Computed values

With HSE06, we obtain for a carbon dopant on an oxygen site paired with an oxygen vacancy in bixbyite In2O3 (Ia-3, no. 206) (charge +1, spin 1/2, about C1 symmetry, nucleus: In with 1 C at 2.11 Å and 4 O at 2.11 to 2.26 Å, 2.11 Å from the atom with the most spin) (remark: this charge is never the stable one) a CQ(¹¹⁵In) of -463 MHz, a ηQ of 0.51, a net spin within the atom's Voronoi cell of -0.006 electrons, a site-projected net spin of s character (PAW sphere) of -0.012 electrons, an atomic p spin population ρp (PAW sphere) of -0.003 electrons and a d-orbital spin population in the atom's PAW sphere of 0.005 electrons.
Calculations on Sn on In's site next to Zn on Ga's site in InGaZnO4 (P2/m) (Ga and Zn ordered in rows, charge +1, spin 1/2, on the In site with 6 O at a mean 2.19 Å, about Cs symmetry, nucleus: In with 6 O at 2.15 to 2.25 Å, 3.14 Å from the atom with the most spin) with DD-PBE0 on HSE06 geometries yield a CQ(¹¹⁵In) of 193 MHz and a net spin within the atom's Voronoi cell of -0.002 electrons.